First-principles data

Within r2SCAN meta-GGA, Al0.75Sc0.25N:P (wurtzite, 4.17% of anion sites substituted) (zero stress, one Al36Sc12P2N46 special quasirandom structure (SQS)) (remark: the same calculation in r2SCAN+rVV10 missed its lab check) is found to have a thickness-extensional coupling factor squared, k_t² of 11.7 %.
Within r2SCAN meta-GGA, the asymmetric 48.9° grain boundary (1 -4 0)/(-10 -2 7) (Σ51) in L12 Al3Li (remark: not checked against measurements) is found to have a grain boundary energy per unit area of 0.59 J/m2.
Sn on Ga's site next to interstitial H in InGaZnO4 (space group P2/m) (with its cations ordered, net spin 1 μB at charge +1 and 0 μB at charge 0, in a metastable form at charge 0) was studied in HISS (remark: one charge is never the lowest (negative U); the pair isn't bound at some charges; one vibration describes it poorly; from an extrapolated curve; such values missed their lab check), where its SHR in charge state 0, from the geometry of charge state +1 equals 46.
an O vacancy near the interface of nitrided SiO2 on the polar faces of 4H-SiC (1.5 Å into the amorphous SiO2 from interface 2, the C face, (000-1), of 4H-SiC against nitrided SiO2, at a site bonded to 2 Si) was studied in HSE06 hybrid DFT (remark: one site in one model), where its net spin magnetic moment in charge state 0 equals 0.00 μB and its smallest Si-Si interatomic distance across the vacant site (charge state 0) equals 2.53 Å.
The etch step CCl4(g) → CCl3 (near the surface, with no covalent bond to it) + Cl (on 1 Zr), where the CCl3 is held as a cation (CCl4 breaking its C-Cl bond) on bare m-ZrO2(-111) surface (surface unit cell of 1.33 nm²) was studied in transition-state theory on rev-vdW-DF2//r2SCAN+rVV10 (remark: not checked against measurements), where its log10 of the reaction rate per free site (s⁻¹) from the gas at 1 Torr and 25 °C equals -5.5, its log10 of the reaction rate per free site (s⁻¹) from the gas at 1 Torr and 250 °C equals -2.4, its log10 of the reaction rate per free site (s⁻¹) from the gas at 1 Torr and 600 °C equals -0.6, its base-10 logarithm of the forward rate constant in s⁻¹ at 25 °C, with the adsorbed state as the initial state equals -4.2, its base-10 logarithm of the forward rate constant in s⁻¹ at 250 °C, with the adsorbed state as the initial state equals 3.1 and its base-10 logarithm of the forward rate constant in s⁻¹ at 600 °C, with the adsorbed state as the initial state equals 7.0.
dissociation of adsorbed Ni(CH2CHCH2) into Ni(CH2CHCH)* and H* on Si-terminated NiSi2(111) was studied in rev-vdW-DF2 (remark: this method puts whole depositions too far uphill), where its reaction energy at infinite separation of the adsorbed species equals 0.88 eV.
The reaction Hf(NMe2)4 → C8H23HfN4* + H* (by C-H scission; Hf(NMe2)4 = tetrakis(dimethylamido)hafnium) at a full inhibitor layer of trimethoxy(propyl)silane (bound by Si(nPr)(OMe)3 → SiC5H13O2* + CH3O*; 1.3 per nm²) on clean (001) surface of C54-TiSi2 (1.57 nm² surface unit cell) was studied in r2SCAN+rVV10 (remark: not checked against measurements; an unconfirmed saddle; the slab has a lower form), where its ETS relative to the separated reactants equals 0.11 eV, its activation barrier from the adsorbed state equals 0.90 eV and its ΔETS = ETS(with inhibitor) − ETS(without inhibitor), best site on each surface equals 2.57 eV.
Within r2SCAN meta-GGA, diffusion of the O vacancy along the Σ5 (210)[001] symmetric tilt grain boundary in rock-salt MgO (Q = 0) (remark: not checked against measurements; not relaxed in its magnetic state) is found to have a migration barrier Em, [001] direction of 2.88 eV, a migration barrier Em, [1-20] direction of 3.14 eV, an excess migration barrier over bulk for the easiest direction of -1.80 eV and a migration barrier in the easiest direction minus the bulk's, plus the segregation energy of -2.43 eV.
Within HSE06-D3(BJ)//r2SCAN+rVV10, the reaction Si-H* + Si2Cl6 → Si-Cl* + SiH(SiCl3)Cl2 (ligand's swap with surface hydrogen; SiCl3 = trichlorosilyl) on H/Si(100)-(2×1) with one H at each end of every dimer (1.18 nm² surface cell) (remark: not checked against measurements) is found to have an activation energy from the adsorbed state of 1.52 eV, a TS energy relative to isolated reactants of 0.82 eV, an Ea,rev (from adsorbed products) of 1.40 eV and an overall activation energy (maximum energy increase from any state to any later state, including desorption) of 1.52 eV.
The etch step (*O)2SiF2 + HF(g) → (*O)SiF3 + *OH (HF breaking the Si-O back bond; once the site has reacted with 1 HF) on a-SiO2 with a free-OH surface coverage of 1.4 groups/nm² (fourfold-coordinated Si, initially 1.58/1.58 Å from its F neighbors and 1.59/1.60 Å from its O neighbors, 1.60 Å bond dissociates, 1.45 nm² simulation cell) was studied in rev-vdW-DF2//r2SCAN+rVV10 (remark: not checked against measurements; one patch of a glass that a learned potential made; one site of one small amorphous model; the surface is metastable, as it has a lower form), where its adsorption energy E_ads before reaction (negative = exothermic) equals -0.43 eV, its product energy relative to the separated reactants equals -0.32 eV and its reaction energy at the most favourable site found (product relative to separated reactants) equals -0.57 eV.
Within ωB97M-V/SMD//B3LYP-D4, HF2⁻-induced Si–O scission of SiF3-OSi(NH2)3 (SiON cluster model) in water (explicit solvation by 3 further H2O, 1 mol dm⁻³ etchant, by an associative mechanism) (remark: this method missed its lab check) is found to have a gas-phase ΔEel part of the activation Gibbs energy at 25 °C of -24.5 kJ mol⁻¹, a continuum solvation contribution to the Gibbs energy of activation at 25 °C of 89.5 kJ mol⁻¹, a vibrational zero-point term in the activation Gibbs energy at T = 25 °C of -4.9 kJ mol⁻¹, a thermal enthalpy contribution to the Gibbs free energy of activation at 25 °C of -0.6 kJ mol⁻¹ and an entropy correction (-TΔS) to the Gibbs activation energy at 25 °C of -1.4 kJ mol⁻¹.
Within DD-r2SCAN, H_i in zinc-blende cadmium telluride (space group F-43m, cubic) (most stable configuration of each charge state) (remark: not checked against measurements) is found to have an E(+/-) - E_VBM of 1.37 eV, a pressure dependence of the (+1/-1) level above EV, d(ET − EV)/dP of -68 meV/GPa and a pressure coefficient of the depth of the (+1/-1) charge transition level below the conduction band edge of 151 meV/GPa.